First-principles data

Y$_3$CuGa$_2$Al$_3$ (P$\bar{6}$2m)
functional: PET-OMAD-S (machine-learned potential)
bulk modulus: 79 GPa